Task: estimate the r2SCAN result for trigonal barium rhenium oxide (BaRe2O8) [P-3m1, #164].
Answer: volume 19 Å³ per atom

Task: estimate the r2SCAN result for BePdS2 [P-4m2].
Answer: mean lattice thermal conductivity with one isotope of each element at 300 K by the Boltzmann equation in r2SCAN 33.53 W/(m K) and share of the heat-carrying phonons' scattering that is by four-phonon collisions at 300 K by the Boltzmann equation in r2SCAN 7 %

Q: What does r2SCAN give for Cu2Bi2Te [P-3m1]?
A: The energy of formation is 0.0 eV per atom.

Q: What does r2SCAN give for Ni4Sn3P9 [R3]?
A: The energy of formation is -0.2 eV per atom.

Task: estimate the r2SCAN result for hexagonal BaGaO(BO3) [P-6, #174].
Answer: bulk modulus 123 GPa

Q: What does PBEsol give for hexagonal intermetallic RaSr3 [P63/mmc, #194]?
A: The net moment is 0.0 μB per atom.

Q: What does r²SCAN+U give for cubic perovskite SrCrO3?
A: The density is 5.60 g/cm³, the energy above competing phases is 46 meV/atom and the states at Fermi level is 0.57 per eV per atom.

Q: What does r2SCAN give for LiIrAl2 [Fm-3m]?
A: The resistivity at 300 K is 10 μΩ cm.

Q: What does r²SCAN+rVV10 give for monoclinic potassium hafnium selenide (K2HfSe3) [C2/m, #12]?
A: The density is 4.91 g/cm³, the energy above competing phases is -56 meV/atom and the cohesive energy is 4.34 eV/atom.

Task: estimate the r2SCAN result for tetragonal intermetallic ScMgRuAg2 [I4mm, #107].
Answer: volume 17 Å³ per atom

Q: What does r²SCAN+rVV10 give for trigonal potassium palladium bismuth telluride (KPd3Bi2Te2) [P-3m1, #164]?
A: The spin polarisation of the current, negative for the minority spin is 0.0 %, the root-mean-square Fermi velocity is 5.49 10⁵ m/s, the lowest plasma frequency of any direction is 0.43 eV, the resistivity times mean free path is 35.7 10⁻¹⁶ Ω m², the resistivity times mean free path, along the best axis is 24.1 10⁻¹⁶ Ω m² and the highest plasma frequency of any direction is 3.41 eV.

Task: estimate the r2SCAN result for cubic thorium aluminum hydride (Th3AlH) [Pm-3m, #221].
Answer: energy of formation -0.2 eV per atom

Q: What does r2SCAN give for LiMgIrAl [P4/nmm]?
A: The plasma energy in r2SCAN is 6.42 eV, the resistivity at 300 K of a square wire 8 nm wide in r2SCAN is 16.9 μΩ cm, the phonon-limited resistivity at 77 K by Ziman's formula in r2SCAN is 1.13 μΩ cm, the rise of the phonon-limited resistivity with temperature at 300 K in r2SCAN is 0.38 % per K, the Drude lifetime of the electrons at 300 K in r2SCAN is 15.8 fs and the ratio of the highest to the lowest resistivity by direction in r2SCAN is 1.22.

Q: What does HSE06 give for orthorhombic potassium copper tin selenide (KCuSnSe3) [P2221, #17]?
A: The calculated least direct gap is 1.28 eV, the density is 4.68 g/cm³ and the energy above competing phases is 42 meV/atom.
Measurements on KCuSnSe3 (C2/c) find a band gap of 1.04 eV.

Q: What does r2SCAN give for orthorhombic TiSb2O5 [Pbcn, #60]?
A: The net moment is 0.0 μB per atom.

Task: estimate the PBE result for tetragonal intermetallic Ti2Au2Cd5 [I4/mmm, #139].
Answer: volume 20 Å³ per atom

Task: estimate the r2SCAN result for KNa2Au3H9 [I4/mmm].
Answer: energy of formation -0.2 eV per atom

Q: What does r²SCAN+rVV10 give for monoclinic strontium yttrium selenide (SrY2Se4) [P2/m, #10]?
A: The energy of formation is -2.2 eV per atom.

Q: What does r2SCAN give for rhombohedral intermetallic LiCaYIr3 [R3m, #160] (remark: the magnetic order is undecided)?
A: The largest atomic moment is 0.31 μB, the magnetisation is 0.09 T, the size of the spin polarisation at Fermi level is 28 % and the lead of parallel spins over the best other order is 2.6 meV per magnetic atom.

Task: estimate the r²SCAN+rVV10 result for tetragonal intermetallic In4Sn [I4/m, #87].
Answer: net moment 0.0 μB per atom

Q: What does r2SCAN give for 3R-AgScO2?
A: The calculated least direct gap is 3.24 eV.

Task: estimate the PBEsol result for Au4Sn5 [R3m] (wavelength: 633, thickness: 10).
Answer: least plasma energy over polarisations 6.16 eV, ratio of the second-greatest to the greatest of the three principal plasma energies 1, reflectance at 633 nm 81 %, plasmonic quality −ε1/ε2 at 633 nm 1.29, lightness L* 92 and redness a* -1

Q: What does r2SCAN give for trigonal Tl8B2Se6BrCl [P3m1, #156]?
A: The calculated least direct gap is 1.66 eV.

Q: What does r2SCAN give for rhombohedral Sc(H2PO2)3 [R-3, #148]?
A: The net moment is 0.0 μB per atom.